Calculated properties

With HISS, we obtain for CsRbGd2Se4 (P2/m) a magnetic moment of 1.75 μB/atom.